SnSi4C2Ge3 (Cm), +2% uniaxial strain along [001], other dimensions held by PET-OMat-S (machine-learned potential) => ΔE vs. the undeformed cell 4.453 meV per atom, σ_uniaxial (tensile > 0) 4.053 GPa
pseudobrookite-type MgO₅Ti₂, (001) in-plane biaxial strain of -2% by GFN1-xTB (tight binding) => ΔE vs. the undeformed cell 7.171 meV per atom, half-trace of the in-plane stress tensor (compression negative) -5.927 GPa
C40 VSi2 (P6222), +3% biaxial strain in the (0001) plane by PET-OMAD-S (machine-learned potential) => ΔE vs. the undeformed cell 23.66 meV per atom, half-trace of the in-plane stress tensor (compression negative) 9.520 GPa
InP, biaxially strained by +2% in the (001) plane, cell otherwise fixed by GGA-PBE => ΔE vs. the undeformed cell 8.346 meV per atom, half-trace of the in-plane stress tensor (compression negative) 2.427 GPa
AgTi₃ (Pm3̄m), (001) in-plane biaxial strain of -1% by PET-OMat-S (machine-learned potential) => ΔE vs. the undeformed cell 1.065 meV per atom, half-trace of the in-plane stress tensor (compression negative) -1.060 GPa
ordered Sn₀.₈Ge₀.₂Se₂ (P3̄m1), uniaxially strained by +2.4% along [11̄00], zero transverse strain by PBE+D3(BJ) => ΔE vs. the undeformed cell 4.195 meV per atom, σ_uniaxial (tensile > 0) 2.348 GPa
Ca3FeN3 (P63/m), +1% biaxial strain in the (0001) plane by SevenNet-0 (machine-learned potential) => ΔE vs. the undeformed cell 1.184 meV per atom, half-trace of the in-plane stress tensor (compression negative) 1.083 GPa
TaNbN2 (Imm2), +2.4% biaxial strain in the (001) plane, other dimensions held by GGA-PBE => ΔE vs. the undeformed cell 30.70 meV per atom, half-trace of the in-plane stress tensor (compression negative) 17.86 GPa
ordered Mg₀.₅Zn₀.₅O (P3̄m1), uniaxial strain ε = +2.4% along [112̄0] by optB86b-vdW+U => ΔE vs. the undeformed cell 4.007 meV per atom, σ_uniaxial (tensile > 0) 5.994 GPa
Nb₂O₅ (Pmmn), uniaxial strain ε = +2% along [001] by CHGNet 0.3.0 (machine-learned potential) => ΔE vs. the undeformed cell 1.494 meV per atom, σ_uniaxial (tensile > 0) 1.840 GPa
AgBP₂S₆, 2D form, biaxial strain ε_∥ = -1.5% by MACE-MPA-0 (machine-learned potential) => ΔE vs. the undeformed cell 3.256 meV per atom, average in-plane stress σ_2D (+ tensile, − compressive) -1.066 N/m
PtSSe, 2D form, biaxial strain ε_∥ = +1.6% by SevenNet-0 (machine-learned potential) => ΔE vs. the undeformed cell 2.905 meV per atom, average in-plane stress σ_2D (+ tensile, − compressive) 0.753 N/m
Br₆PbZr, 2D form, biaxial strain ε_∥ = +3% by DFT-LDA => ΔE vs. the undeformed cell 4.557 meV per atom, average in-plane stress σ_2D (+ tensile, − compressive) 0.445 N/m
ordered Sn₀.₂₅Si₀.₇₅C (P4̄3m), uniaxial strain ε = -1.2% along [111] by DFT-LDA => ΔE vs. the undeformed cell 2.295 meV per atom, σ_uniaxial (tensile > 0) -5.457 GPa
ordered Hf₀.₅Zr₀.₅Se₂ (P3̄m1), strained +2.4% in shear between [11̄00] and [112̄0] by PBE+D3(BJ) => ΔE vs. the undeformed cell 2.057 meV per atom, tangential stress 1.131 GPa
YSc2In2N5 (R3m), +1.5% uniaxial strain along [1-100], other dimensions held by SevenNet-l3i5+D3(BJ) (machine-learned potential) => ΔE vs. the undeformed cell 2.830 meV per atom, σ_uniaxial (tensile > 0) 4.745 GPa
NiSn₂Zn (P3̄m1), (112̄0) in-plane biaxial strain of -1% by PET-OMat-S (machine-learned potential) => ΔE vs. the undeformed cell 1.601 meV per atom, half-trace of the in-plane stress tensor (compression negative) -1.308 GPa
ε-FeSi, (111) in-plane biaxial strain of -2% by SevenNet-l3i5 (machine-learned potential) => ΔE vs. the undeformed cell 9.407 meV per atom, half-trace of the in-plane stress tensor (compression negative) -7.014 GPa
ordered AlP₀.₂As₀.₈ (I4̄), (001) in-plane biaxial strain of -1.5% by GFN1-xTB (tight binding) => ΔE vs. the undeformed cell 2.653 meV per atom, half-trace of the in-plane stress tensor (compression negative) -1.343 GPa
GaAlAsSb (P3m1), -2% biaxial strain in the (0001) plane by optB88-vdW => ΔE vs. the undeformed cell 8.875 meV per atom, half-trace of the in-plane stress tensor (compression negative) -2.765 GPa
ordered Al₀.₇₅In₀.₂₅As (P4̄3m), uniaxial strain ε = +0.5% along [110] by GGA-PBE => ΔE vs. the undeformed cell 0.171 meV per atom, σ_uniaxial (tensile > 0) 0.458 GPa
LiNO₃ (R3̄c), uniaxially strained by +1% along [112̄0], zero transverse strain by PBEsol+D3(BJ) => ΔE vs. the undeformed cell 0.344 meV per atom, σ_uniaxial (tensile > 0) 1.191 GPa
α-Si3N4 (P31c), -1.2% biaxial strain in the (0001) plane by SevenNet-0+D3(BJ) (machine-learned potential) => ΔE vs. the undeformed cell 4.309 meV per atom, half-trace of the in-plane stress tensor (compression negative) -5.568 GPa
K2NaCl3 (I4/mmm), -3% biaxial strain in the (001) plane by PET-MAD-S 1.6 (machine-learned potential) => ΔE vs. the undeformed cell 9.775 meV per atom, half-trace of the in-plane stress tensor (compression negative) -2.021 GPa
hexagonal close-packed Y, uniaxial strain ε = +0.75% along [112̄0] by MEAM (force field) => ΔE vs. the undeformed cell 0.349 meV per atom, σ_uniaxial (tensile > 0) 0.450 GPa
C₃Nb₄Ta₂ (P3̄m1), uniaxial strain ε = +1.5% along [11̄00] by GGA-PBE => ΔE vs. the undeformed cell 3.285 meV per atom, σ_uniaxial (tensile > 0) 4.758 GPa
Ca₅O₆Zn (P6̄m2), (0001) in-plane biaxial strain of +3% by PET-OMat-S (machine-learned potential) => ΔE vs. the undeformed cell 13.23 meV per atom, half-trace of the in-plane stress tensor (compression negative) 4.085 GPa
Pb₄SSeTe₂ (C2/m), uniaxially strained by +1.5% along [100], zero transverse strain by DFT-LDA => ΔE vs. the undeformed cell 1.539 meV per atom, σ_uniaxial (tensile > 0) 1.159 GPa
ordered In₀.₅Al₀.₅N (P3m1), uniaxially strained by +1.5% along [0001], zero transverse strain by GGA-PBEsol => ΔE vs. the undeformed cell 2.859 meV per atom, σ_uniaxial (tensile > 0) 4.901 GPa
BiLiO₆SnTi (R3), uniaxial strain ε = +0.75% along [112̄0] by GGA-PBEsol => ΔE vs. the undeformed cell 0.287 meV per atom, σ_uniaxial (tensile > 0) 0.945 GPa
sulvanite-type Cu₃NbS₄, uniaxial strain ε = +1% along [001] by MACE-MPA-0 (machine-learned potential) => ΔE vs. the undeformed cell 0.555 meV per atom, σ_uniaxial (tensile > 0) 0.828 GPa
C, 2D form, biaxial strain ε_∥ = +2.4% by DFT-LDA => ΔE vs. the undeformed cell 37.08 meV per atom, average in-plane stress σ_2D (+ tensile, − compressive) 8.817 N/m